First-principles data

Q: What does PBE0-D3(BJ)/SMD//B3LYP-D4 give for the aqueous cleavage of the Ta-O bond of TaO(OH)2-OTaO(OH)2 (a cluster model of Ta2O5) by acetic acid (3 further explicit waters, etchant at 1 mol/L, an alternative to the lowest path found, a path on which the metal first binds the new group) (remark: this method missed its lab check; the metal has fewer neighbors than in many solids, so may react far more easily than its film; the metal may hold too few waters; ωB97M-V's barriers on metals are below measured ones; forms with a further bridge, which can be much lower, were left out)?
A: The activation free energy at 25 °C (largest rise from the reactants or any earlier minimum) is 47.7 kJ/mol.

Q: What does r2SCAN on r2SCAN+rVV10 geometries give for a surface Hf atom (bonded to 3 O and 4 F, and to O of the adsorbate; 2.1 Å below the adsorbate-free surface's top heavy atom) beside intact adsorbed CoCp(CO)2 on fluorinated m-HfO2(-111) slab with 18.3 F atoms per nm² of surface (adsorption density 0.76 nm⁻²) (remark: the surface is metastable, as it has a lower form; a bond of the surface opens; less sure, as electrons probably drifted into a level that the hole pulls down)?
A: The q_Bader(Hf) with the core hole (hole charge included) is 2.78 e.

Task: estimate the r2SCAN+rVV10 result for a single Cu adatom at an A step (with a square microfacet) of Hf(0001) (remark: the slab's magnetism may be an artefact).
Answer: ΔE(terrace → step foot) -0.593 eV

Task: estimate the r2SCAN+rVV10 + harmonic transition-state theory on rescaled r2SCAN geometries and vibrations result for interstitial fluorine diffusion in Au (Fm-3m, no. 225) (remark: not checked against measurements; most of the impurity would be trapped at vacancies, so a measured diffusivity would be lower).
Answer: log₁₀[D(100 °C)/(m² s⁻¹)] -11.4, log₁₀[D(400 °C)/(m² s⁻¹)] -9.3, log₁₀[D(800 °C)/(m² s⁻¹)] -8.2, Arrhenius activation energy Ea of diffusion at 400 °C 0.36 eV and log10 of the diffusion pre-exponential factor D0 (m²/s) at 400 °C -6.6